{"compound": "Co5Pd2Ni", "space_group": "R3m, No. 160", "system": "Cu atom occupying a Co lattice site (Cu_Co) (site 4 of 5), 20% Cu substitution", "method": "PBEsol+DMFT", "largest long-lived d-shell local moment in the paramagnetic state [μB]": 1.369, "max. instantaneous d moment [μB]": 1.798}
{"compound": "Nb2O2F3", "space_group": "C2/c, No. 15", "system": "(001) surface plane, film thickness 8.1 Å", "method": "HSE06", "E_vac − EF [eV]": 3.58}
{"compound": "CaPtIn5", "space_group": "P4/mmm, No. 123", "system": "Ag atom occupying an In lattice site (Ag_In) (11-fold site), 1 of 20 replaced", "method": "rev-vdW-DF2", "DOS within ~0.4 eV of EF [states/eV per atom]": 0.343}
{"compound": "TaV2Fe3", "space_group": "P4/mmm", "system": "neutral V vacancy, 24-atom cell", "method": "HISS", "remark": "doubtful", "DOS within ~0.4 eV of EF [states/eV per atom]": 0.439}
{"compound": "Co2Ni2GeSi3", "space_group": "Fmm2", "system": "(110) surface, 4.4 Å film", "method": "PBEsol", "E_vac − EF [eV]": 4.96}
{"compound": "MgLa2MnO6", "space_group": "R-3", "system": "(11-20) surface, 8.2 Å film", "method": "HSE06", "surface energy σ [J/m2]": 1.20}
{"compound": "AgIn2Sn2", "space_group": "I4mm, No. 107", "system": "(110) surface plane, film thickness 11.5 Å", "method": "r²SCAN", "remark": "doubtful: the cells may differ in a second way, such as a distortion that only some of them made, so their differences needn't come from the stated change", "surface energy σ [J/m2]": 0.36}
{"compound": "LaRu2Si2N", "space_group": "I4/mmm, No. 139", "system": "Ge atom occupying a Si lattice site (Ge_Si), 25% Ge substitution", "method": "HISS", "DOS within ~0.4 eV of EF [states/eV per atom]": 0.167}
{"compound": "Pd2InSb", "space_group": "P-6m2, No. 187", "system": "Ga atom occupying a Sb lattice site (Ga_Sb), 1 of 8 replaced", "method": "rMS-RPBEl", "remark": "doubtful", "energy of substitution [eV]": 0.17}
{"compound": "Hf2Zr3N4", "space_group": "P-3m1, No. 164", "system": "(10-10) surface plane, film thickness 11.1 Å", "method": "PBEsol", "E_vac − EF [eV]": 3.68}
{"compound": "Y2Pd4Ga3Ge", "space_group": "P-4m2", "system": "neutral Pd-on-Ga antisite (4-fold site), 30-atom cell, from the pure elements", "method": "BEEF-vdW", "remark": "doubtful: it includes the strain energy of another functional's geometry", "defect formation energy [eV]": 0.31}
{"compound": "Cd4HgZnSe6", "space_group": "P3m1, No. 156", "system": "neutral Cd antisite on the Hg site (Cd_Hg), 48-site supercell, all Δμ = 0 relative to the elemental phases", "method": "PBEsol", "defect formation energy [eV]": -0.75}
{"compound": "Y8Ru", "space_group": "P-62m, No. 189", "system": "neutral B interstitial defect (B_i), periodic cell with 27 atoms", "method": "HSEsol", "DOS within ~0.4 eV of EF [states/eV per atom]": 0.922}
{"compound": "NbCoP", "space_group": "P-62m, No. 189", "system": "(10-10) surface plane, film thickness 5.2 Å", "method": "r²SCAN", "E_vac − EF [eV]": 3.87}
{"compound": "TaRuO4", "space_group": "I41md, No. 109", "system": "(110) surface plane, film thickness 4.8 Å", "method": "HSE06", "largest single-site spin moment (m_max) [μB]": 0.670}
{"compound": "CaMg2La", "space_group": "Fm-3m", "method": "r²SCAN", "DOS within ~0.4 eV of EF [states/eV per atom]": 0.832}